Compound; Symmetry; Functional; Result
Cd2NdCa2; No. 127; r2SCAN; volume 31.2 Å³/atom
Be4ThN4; I41/amd; r2SCAN; formation energy -1.33 eV/atom
Ac2S3; No. 122; DD-RSH-CAM; calculated band gap by DD-RSH-CAM 3.52 eV
SrCe2O4; Cc; r2SCAN; formation energy -3.39 eV/atom
GaAgLu2(111) surface; No. 225; r2SCAN; work function 3.26 eV
K2TaNbTe4; P-6m2; r2SCAN+rVV10; bulk modulus 51 GPa
alpha-NaFeO2-type HfSrN2; No. 166; r2SCAN; "shear modulus 123 GPa; Young's modulus 297 GPa"
BeIn2O4; Pnma; G0W0 with spin-orbit coupling; calculated band gap 4.11 eV